Simulation summary

B4 zinc(II) oxide, osmium at the zinc position, charge +1, spin 3/2, about Cs symmetry, nucleus: Os with 5 O at 1.96 to 2.25 Å, part of the defect and with the most spin / r2SCAN on HSE06 geometries (remark: transition-metal guests' couplings missed their lab check; the ground state is unsure; the orbital term is left out, and may be large; the isotropic part lacks core polarization; in a test radical the isotropic part was over 25% off the all-electron value) / axial ¹⁸⁹Os hyperfine coupling b (A∥ = a + 2b): 28.0 MHz